First-principles data

the reactant complex of the gas-phase abstraction Ti(N(CH3)2)2Cl2 + NH2 → Ti(CH3NCH2)(N(CH3)2)Cl2 + NH3, doublet by PBE0-D3(BJ)//ωB97X-D3(BJ) (remark: not checked against measurements) => H(298 K) − ΣH(free reactants, 298 K) -44.2 kJ mol⁻¹